DFT results

amorphous Ta2O5 surface with an OH density of 4.7 nm⁻², reaction O-H* + O-TaCl4* → (O)2TaCl3* + HCl (later ligand exchange; following O-H* + TaCl5 → O-TaCl4* + HCl; the grafted Ta is bonded to one O of the surface; one surface proton has also moved), surface cell area 1.27 nm²
functional: r²SCAN+rVV10
remark: one patch of a glass that a learned potential made
transition-state interatomic distance of the H–Cl bond made in the reaction: 1.47 Å
transition-state interatomic distance of the Ta–O bond made in the reaction: 2.03 Å
transition-state interatomic distance of the O–H bond broken in the reaction: 1.31 Å
transition-state interatomic distance of the Ta–Cl bond broken in the reaction: 2.74 Å
minimum possible magnitude of the imaginary frequency at the saddle point: 565 cm⁻¹

hydroxylated α-Al2O3 substrate, (0001) face, bridging OH site density 15.3 nm⁻², reaction O-WCl4* + H2O → O-WCl3(OH)* + HCl (co-reactant's ligand exchange; following O-H* + WCl5 → O-WCl4* + HCl; the grafted W is bonded to one O of the surface), surface cell area 1.37 nm²
functional: r²SCAN+rVV10
transition-state interatomic distance of the H–Cl bond made in the reaction: 1.77 Å
transition-state interatomic distance of the W–O bond made in the reaction: 2.12 Å
transition-state interatomic distance of the O–H bond broken in the reaction: 1.05 Å
transition-state interatomic distance of the W–Cl bond broken in the reaction: 3.41 Å
minimum possible magnitude of the imaginary frequency at the saddle point: 103 cm⁻¹